First-principles data

[r2SCAN+rVV10] non-polar orthorhombic (Pbcn) Hf0.5Zr0.5O2 with Te on 12.5% of the cation sites, stress-free, one quasi-random Hf14Zr14Te4O64 cell (remark: not checked against measurements): shortest edge of the pseudocubic cell = 5.046 Å, middle edge of the pseudocubic cell = 5.197 Å, longest edge of the pseudocubic cell = 5.582 Å
[r2SCAN] tetragonal polymorph of HfO2 (P42/nmc) with silicon replacing 6.25% of the host cations, clamped to the polar phase's (001) plane at +1% biaxial strain, in its own lowest orientation, one quasi-random Hf30Si2O64 cell (remark: not checked against measurements; the tetragonal cell is distorted, and is tetragonal only on average): shortest edge of the pseudocubic cell = 5.029 Å, middle edge of the pseudocubic cell = 5.047 Å, longest edge of the pseudocubic cell = 5.351 Å
[HSE06] monoclinic Hf0.5Zr0.5O2 (P21/c) alloyed with Ce at 12.5% of the metal sites, stress-free, one quasi-random Hf14Zr14Ce4O64 cell (remark: not checked against measurements): shortest edge of the pseudocubic cell = 5.197 Å, middle edge of the pseudocubic cell = 5.211 Å, longest edge of the pseudocubic cell = 5.373 Å
[PBEsol] Hf0.5Zr0.5O2 with the monoclinic P21/c structure, Ga acceptors on 12.5% of the cation sublattice, O-site vacancies (3.12%) providing charge compensation, stress-free, one quasi-random Hf14Zr14Ga4O62 cell (remark: not checked against measurements): shortest edge of the pseudocubic cell = 5.098 Å, middle edge of the pseudocubic cell = 5.148 Å, longest edge of the pseudocubic cell = 5.284 Å
[PBEsol] nickel-doped tetragonal ZrO2 (space group P42/nmc) with Ni on 6.25% of its cation sites and compensating vacancies on 3.12% of its O sites, stress-free, one quasi-random Zr30Ni2O62 cell (remark: not checked against measurements): shortest edge of the pseudocubic cell = 5.059 Å, middle edge of the pseudocubic cell = 5.068 Å, longest edge of the pseudocubic cell = 5.147 Å
[PBEsol] tetragonal (P42/nmc) HfO2 with Sc on 12.5% of the cation sites and compensating vacancies on 3.12% of the O sites, clamped to the polar phase's (001) plane at -2% biaxial strain, in its own lowest orientation, one quasi-random Hf28Sc4O62 cell (remark: not checked against measurements; the tetragonal cell is distorted, and is tetragonal only on average): shortest edge of the pseudocubic cell = 4.927 Å, middle edge of the pseudocubic cell = 5.098 Å, longest edge of the pseudocubic cell = 5.150 Å
[LDA] HfO2 with the monoclinic P21/c structure, Ba acceptors on 6.25% of the cation sublattice, O-site vacancies (3.12%) providing charge compensation, clamped to the polar phase's (001) plane at 0% biaxial strain, in its own lowest orientation, one quasi-random Hf30Ba2O62 cell (remark: not checked against measurements): shortest edge of the pseudocubic cell = 4.973 Å, middle edge of the pseudocubic cell = 5.226 Å, longest edge of the pseudocubic cell = 5.292 Å
[r2SCAN] monoclinic (P21/c) HfO2 with La on 12.5% of the cation sites and compensating vacancies on 3.12% of the O sites, with the dopants clustered on neighbouring sites, stress-free, Hf28La4O62 cell (remark: not checked against measurements): shortest edge of the pseudocubic cell = 5.192 Å, middle edge of the pseudocubic cell = 5.202 Å, longest edge of the pseudocubic cell = 5.377 Å